We ran GGA-PBEsol on BaZnAsF (space group P4/nmm, tetragonal) and found that its frequency of the lowest Γ-point optical mode (negative values denote imaginary frequencies) is 38.32 cm-1, its lattice thermal conductivity at 300 K, averaged over x, y and z is 4.249 W/(m K), its basal-plane (⊥ c) lattice thermal conductivity at T = 300 K is 4.596 W/(m K) and its directionally averaged lattice thermal conductivity at 300 K without isotope scattering is 4.274 W/(m K). When NaBaLaWO6 (space group F-43m, cubic) is calculated with BLYP, the ΔE_f is -2.93 eV atom⁻¹. When intermetallic Ag5Sn (space group C2, monoclinic) (-3% biaxial strain in the (100) plane) is calculated with PET-MAD-S 1.6 (machine-learned potential), the frequency of the lowest Γ-point optical mode (negative values denote imaginary frequencies) is 63.93 cm-1. We ran HSE on rubidium potassium palladium chloride (RbKPdCl4) (space group Pmmm, orthorhombic) and found that its density ρ is 2.749 g/cc, its mean nearest-neighbour distance is 2.608 angstrom, its unit-cell parameter a is 4.278 angstrom, its unit cell dimension b is 7.129 angstrom, its unit-cell parameter c is 7.382 angstrom and its mean nearest-neighbour (NN) separation for chlorine is 2.311 angstrom.